Calculated properties

PdRuP (F-43m) by MS0 => calculated band gap 0.00 eV
TeSe3O (P1) by r2SCAN50 => calculated band gap 4.46 eV